Mn22IrB6 (Fm-3m) was studied in r2SCAN meta-GGA, where its density ρ equals 7.40 g/cm3, its signed distance to the hull of all other phases (positive above) equals 56 meV/atom, its cohesive energy Ec equals 4.16 eV/atom and its density of states at the Fermi energy equals 0.49 per eV per atom.
MnCr₂As₂ (P4/nmm) was studied in r2SCAN+rVV10, where its density ρ equals 6.39 g/cm3, its cohesive energy Ec equals 3.70 eV/atom and its density of states at the Fermi energy equals 0.527 per eV per atom.
Within r2SCAN+U, Mn₅O₈ (P4₃32) is found to have a density ρ of 4.63 g/cm3 and a signed distance to the hull of all other phases (positive above) of 45 meV/atom. In experiments on Mn5O8 (phase not stated), the density is 4.85 g/cm³ (293 K).
Bi₆Mn₂CrCa₁₅N₆ (P4/mmm) was studied in r2SCAN+rVV10, where its density ρ equals 5.35 g/cm3, its signed distance to the hull of all other phases (positive above) equals 35 meV/atom, its cohesive energy Ec equals 4.03 eV/atom and its density of states at the Fermi energy equals 0.07 per eV per atom.
YBO3 (Pnma) was studied in r2SCAN meta-GGA, where its density ρ equals 3.68 g/cm3, its signed distance to the hull of all other phases (positive above) equals 441 meV/atom and its cohesive energy Ec equals 6.70 eV/atom.
Within r2SCAN+rVV10, WOSe (Pnma) is found to have a density ρ of 9.49 g/cm3, a signed distance to the hull of all other phases (positive above) of 61 meV/atom and a cohesive energy Ec of 5.97 eV/atom.
Mo₂ScN₃ (P-1) was studied in r2SCAN meta-GGA, where its density ρ equals 7.06 g/cm3, its signed distance to the hull of all other phases (positive above) equals 70 meV/atom, its cohesive energy Ec equals 5.97 eV/atom and its density of states at the Fermi energy equals 0.16 per eV per atom.
Within r2SCAN+U, NbNi₂O₅ (Cc) is found to have a density ρ of 5.67 g/cm3 and a signed distance to the hull of all other phases (positive above) of 82 meV/atom.
Zr2Nb5WFe11 (P-6m2) was studied in r2SCAN meta-GGA, where its density ρ equals 8.71 g/cm3, its signed distance to the hull of all other phases (positive above) equals 55 meV/atom, its cohesive energy Ec equals 5.44 eV/atom and its density of states at the Fermi energy equals 0.84 per eV per atom.
Within r2SCAN meta-GGA, CaBa₄Ge (P4/nmm) is found to have a density ρ of 3.62 g/cm3, a cohesive energy Ec of 2.72 eV/atom and a density of states at the Fermi energy of 0.44 per eV per atom.
Ti4Cu8In3Al (Pm-3m) was studied in r2SCAN meta-GGA, where its density ρ equals 7.66 g/cm3, its cohesive energy Ec equals 4.00 eV/atom and its density of states at the Fermi energy equals 0.415 per eV per atom.
AlF₃ (P4₁2₁2) was studied in r2SCAN meta-GGA, where its density ρ equals 2.81 g/cm3, its signed distance to the hull of all other phases (positive above) equals 230 meV/atom and its cohesive energy Ec equals 5.20 eV/atom. Experimentally, AlF3 (R-3c) has a cohesive energy of 510 kcal/mol (298 K). Experimentally, AlF3 (trigonal, R-3c) has a density of 3.1 g/cm³.
MoHfZnO₆ (P-1) was studied in r2SCAN meta-GGA, where its density ρ equals 7.01 g/cm3 and its cohesive energy Ec equals 5.94 eV/atom.
Cu₄Si₃ (R-3m) was studied in r2SCAN meta-GGA, where its density ρ equals 5.67 g/cm3, its signed distance to the hull of all other phases (positive above) equals 66 meV/atom, its cohesive energy Ec equals 4.22 eV/atom and its density of states at the Fermi energy equals 0.17 per eV per atom.
SnAlMn₄Ge (P4mm) was studied in r2SCAN meta-GGA, where its density ρ equals 6.37 g/cm3, its signed distance to the hull of all other phases (positive above) equals 96 meV/atom, its cohesive energy Ec equals 3.47 eV/atom and its density of states at the Fermi energy equals 0.55 per eV per atom.
NbOsK₂O₆ (Fm-3m) was studied in r2SCAN+rVV10, where its density ρ equals 6.24 g/cm3, its cohesive energy Ec equals 5.62 eV/atom and its density of states at the Fermi energy equals 0.092 per eV per atom.
Within r2SCAN+rVV10, Ga₃InSe₆ (P2₁) is found to have a density ρ of 5.15 g/cm3, a signed distance to the hull of all other phases (positive above) of 12 meV/atom and a cohesive energy Ec of 3.48 eV/atom.
Sc5Sb3Te12 (C2/m) (no spin) was studied in r2SCAN+rVV10, where its density ρ equals 5.64 g/cm3 and its cohesive energy Ec equals 3.90 eV/atom.
Within r2SCAN+rVV10, ZrN₂O₅ (C2/m) is found to have a density ρ of 2.90 g/cm3, a signed distance to the hull of all other phases (positive above) of 116 meV/atom and a cohesive energy Ec of 5.18 eV/atom.
Zn3Bi2 (P42/nmc) (no spin) was studied in r2SCAN+rVV10, where its density ρ equals 7.77 g/cm3, its cohesive energy Ec equals 1.85 eV/atom and its density of states at the Fermi energy equals 0.096 per eV per atom.
Pd₂RhMn₂ (Cmmm) was studied in r2SCAN meta-GGA, where its density ρ equals 9.81 g/cm3, its signed distance to the hull of all other phases (positive above) equals 153 meV/atom, its cohesive energy Ec equals 4.32 eV/atom and its density of states at the Fermi energy equals 0.44 per eV per atom.
Within r2SCAN meta-GGA, InCu₆ (P-3m1) is found to have a density ρ of 8.87 g/cm3, a signed distance to the hull of all other phases (positive above) of 17 meV/atom, a cohesive energy Ec of 3.68 eV/atom and a density of states at the Fermi energy of 0.26 per eV per atom.
Ta₃ZrScC₅ (I4mm) was studied in r2SCAN meta-GGA, where its density ρ equals 10.49 g/cm3, its signed distance to the hull of all other phases (positive above) equals 77 meV/atom, its cohesive energy Ec equals 7.95 eV/atom and its density of states at the Fermi energy equals 0.19 per eV per atom.
Within r2SCAN meta-GGA, Pt₂Pd₃Fe₃ (C222) is found to have a density ρ of 12.85 g/cm3, a signed distance to the hull of all other phases (positive above) of 22 meV/atom, a cohesive energy Ec of 4.94 eV/atom and a density of states at the Fermi energy of 0.43 per eV per atom.